| Formula | Symmetry | Method | Result |
|---|---|---|---|
| Ti4AuAsC2 | P-6m2 | r2SCAN meta-GGA | density of states N(E) averaged over approximately E_F ± 0.2 eV 0.673 states/eV per atom |
| ZrRh2Cu | Fm-3m | HISS+SOC | density of states N(E) averaged over approximately E_F ± 0.2 eV 0.409 states/eV per atom; mean Fermi velocity ⟨v_F⟩ 6.441 10⁵ m/s |